Simulation summary

- CuPt-ordered In$_{0.5}$Ga$_{0.5}$Sb, (11$\bar{2}$0) facet, 9.1 Å thick film: SCAN (remark: doubtful: it includes the strain energy of another functional's geometry) E$_{surf}$ 0.47 J m⁻²
- Al1 As3 Ga1 In1 [P3m1, no. 156]: DFT-PBEsol E$_{form}$ -0.29 eV/atom
- Ba1 P2 Pd2 [Fmmm, no. 69], As$_\text{P}$ center (4-fold site), 1 out of 12: DFT-PBEsol cell parameter a 6.155 angstrom, b 6.171 angstrom, unit-cell parameter c 19.96 angstrom, mean distance between the dopant and its 4 nearest neighbours 2.517 angstrom, volume change per atom 0.572 %
- ordered WGe$_{0.5}$Si$_{1.5}$ [Amm2, no. 38], (0 1 0) facet, 9.1 Å thick film: SevenNet-l3i5 (machine-learned potential) E$_{surf}$ 1.62 J m⁻²
- N1 Ti1, (0 0 1) facet, 10.6 Å thick film: PW91 mean density of states in a window of roughly ±0.2 eV centred on E$_F$ 0.441 states/eV per atom
- GaAl2P3, (010) film, about 12 Å thick ({110} on the underlying cubic axes): LAK IP 5.98 eV
- rock-salt LaS [Fm-3m], (001) surface, 14.5 Å film: PBE+SOC mean density of states in a window of roughly ±0.2 eV centred on E$_F$ 0.470 states/eV per atom
- Ge1 Hf1 O6 Zn2 [R3, no. 146]: DFT-PBEsol V/N 10.5 Å³ per atom
- ordered Zr$_{0.5}$Ti$_{0.5}$Si [Pmn2$_1$, no. 31], (1 0 0) facet, 5.5 Å thick film: DFT-PBEsol E$_{surf}$ 2.08 J m⁻²
- C1 Si3 [P3m1, no. 156]: DFT-PBE E$_{form}$ 0.30 eV/atom
- ordered Mg$_{0.2}$Cd$_{0.2}$Zn$_{0.6}$Se [Imm2, no. 44], (1 0 0) facet, 4.1 Å thick film: DFT (r2SCAN) E$_{surf}$ 0.35 J m⁻²
- In6 S1 Se5 [Cm, no. 8], isolated sheet, 2-layer-thick film: PBE0@PBE calculated lowest direct band-gap energy E$_{dir}$ 2.347 eV
- CrB-type CaSi [Cmcm, no. 63], Sb$_\text{Si}$ center, 1 out of 16: DFT-PBEsol ΔE$_{sub}$ -0.09 eV
- alpha-PbF$_2$ [Pnma, no. 62], Ga$_\text{Pb}$ center, 1 out of 8: DFT-PBE (remark: doubtful: it includes the strain energy of another functional's geometry) ΔE$_{sub}$ 1.54 eV
- pyrite-type GeO$_2$, V$_\text{O}^{0}$ center, oxygen-rich, 24 atoms/cell: DFT-PBE formation energy E$_f$ 3.80 eV
- NaTl [Fd-3m], (001) surface, 15.0 Å film: DFT-PBE E$_{vac}$ − E$_F$ 2.57 eV
- Mg3 S1 Se1 Te1 [P3m1, no. 156], V$_\text{Te}^{0}$ center, 54-atom simulation cell, with respect to the elemental phases: WC (remark: doubtful: it includes the strain energy of another functional's geometry) formation energy E$_f$ 2.64 eV
- Hf3 S4 Se2 [C2/m, no. 12]: PBE+D3(BJ) mean interlayer distance 5.910 angstrom
- rutile-type RuO$_2$, (0 0 1) facet, 15.5 Å thick film: DFT-PBEsol E$_{vac}$ − E$_F$ 4.41 eV [measured: RuO2 (P42/mnm): work function 4.95 eV (uniformly oxidised above 600 C)]
- C1 N2 Nb1 Ti2 [P3m1, no. 156], Se$_\text{C}$ center, 1 out of 4: PET-OMAD-S (machine-learned potential) ΔE$_{sub}$ 2.62 eV
- Mo1 Se4 Ta1 [Cm, no. 8], isolated sheet, 3-layer-thick film: DFT (r2SCAN) mean density of states in a window of roughly ±0.2 eV centred on E$_F$ 0.518 states/eV per atom
- Al2 Ga1 P4 Sc1 [P4/mmm, no. 123], V$_\text{P}^{0}$ center (next to 4 Al, 1 Ga and 1 Sc), 32-atom supercell at +3% equibiaxial strain parallel to (001), pure elements as reservoirs: vdW-DF-cx (remark: doubtful: it includes the strain energy of another functional's geometry) formation energy E$_f$ 1.30 eV
- Ca1 O3 Sr2 [P$\bar{3}$m1, no. 164], V$_\text{Ca}^{0}$ center, -2.4% biaxial strain in the (0001) plane (cubic {111}), 24-atom supercell, referenced to the pure elements: PBE+D3(BJ) (remark: doubtful: it includes the strain energy of another functional's geometry) formation energy E$_f$ 8.66 eV
- B4 Co1 [Pnnm, no. 58], (0 1 0) facet, 10.6 Å thick film: revPBE E$_{vac}$ − E$_F$ 5.37 eV
- WSnS3Se, sheet: DFT (r2SCAN) mean density of states in a window of roughly ±0.4 eV centred on E$_F$ 0.291 states/eV per atom
- phenacite-type Ge$_3$N$_4$, V$_\text{Ge}^{0}$ center, nitrogen-rich, 28 atoms/cell: r2SCAN+D3(BJ) (remark: doubtful: it includes the strain energy of another functional's geometry) formation energy E$_f$ 8.79 eV
- Ni1 Pt1 Si1 [F$\bar{4}$3m, no. 216], (1 1 0) facet, 3.9 Å thick film: DFT (LDA) (remark: doubtful: it includes the strain energy of another functional's geometry) E$_{surf}$ 2.11 J m⁻²
- C1 Ge1 O2 Pt2 [Pc, no. 7], (0 1 0) facet, 5.4 Å thick film: DFT-PBEsol E$_{surf}$ 0.50 J m⁻²
- Mg3ZnN [R-3m], Co substituting for Zn, 1 in 7: DFT-PBE mean density of states in a window of roughly ±0.4 eV centred on E$_F$ 0.382 states/eV per atom, spin polarisation near the Fermi level -17.80 %, total spin magnetic moment of the cell 0.827 μ_B, largest atomic spin magnetic moment 1.163 μ_B
- Li1 Mg1 Pt1 Sn1 [F$\bar{4}$3m, no. 216], V$_\text{Li}^{0}$ center, 32-atom simulation cell, with respect to the elemental phases: DFT-PBEsol formation energy E$_f$ 0.50 eV
- Al1 Sb1, Al$_\text{Sb}^{0}$ center, 32-atom simulation cell: vdW-DF (remark: doubtful) total spin magnetic moment of the cell 0.232 μ_B, largest atomic spin magnetic moment 0.046 μ_B
- In2GaSe4, neutral In vacancy (4-fold site) in a sheet, 28-atom cell, from the pure elements: MACE-MPA-0 (machine-learned potential) formation energy E$_f$ 0.49 eV